Simulation summary

Crystal  Case  Functional  Remark  Activation energy of non-dissociative desorption at 250 °C (Arrhenius) [eV]  log10(k_des/s⁻¹) for molecular desorption at 150 °C  log10(k_des/s⁻¹) for molecular desorption at 250 °C  log10(k_des/s⁻¹) for molecular desorption at 350 °C
methylated a-SiO₂ slab modeling SiOCH, bearing 2.8 Si-CH₃ groups and 1.4 OH groups per nm²  AlCl3 adsorbed on a full inhibitor layer of (dimethylamino)trimethylsilane (bound by SiMe3(NMe2) + H* → SiC3H9* + C2H7N; 0.7 per nm²), 1.45 nm² surface unit cell  transition-state theory on optB88-vdW//r2SCAN+rVV10  not checked against measurements; one patch of a glass that a learned potential made; the slab may have a lower form; with estimated vibrations  1.14  4.3  7.0  8.7